## ⅔ Sb + ⅓ As on Si(111)
PBEsol results
remark: counted from the hydrogen-terminated face
surface stress change: -0.223 N/m

## (111) surface of diamond strained by +1% and fully terminated with equal numbers of chlorine, fluorine and hydrogen atoms
PBEsol results
remark: counted from the hydrogen-terminated face
surface stress change: -3.28 N/m